Computed values

rVV10 run on GePS₃ (Pc, No. 7) finished: mean electron effective mass = 0.72 electron masses